Computed values

With DFT (r2SCAN), we obtain for RhTaO4 (space group P2, #3) a volume of 11 Å³/atom.

Calculations on La2BiS (space group R-3m) with r²SCAN+rVV10 yield a volume of 31 Å³/atom.

With DFT (r2SCAN), we obtain for CaHgO2 (space group R-3m, #166) a volume of 17 Å³/atom.

With DFT (r2SCAN), we obtain for Al4SnSb2Te (space group P-42m, #111) a volume of 30 Å³/atom.

Calculations on PrNiGe3 (space group I4mm, #107) with DFT (LDA) yield a volume of 18 Å³/atom.

With r²SCAN+U+rVV10, we obtain for TlFe(CO3)(SeO3) (space group P1, #1) a volume of 14 Å³/atom.

With r²SCAN+rVV10, we obtain for NiPd7In2Al2 (space group Pm) a volume of 15 Å³/atom.

With r²SCAN+rVV10, we obtain for Cs2Te (space group Pnma) a volume of 49 Å³/atom.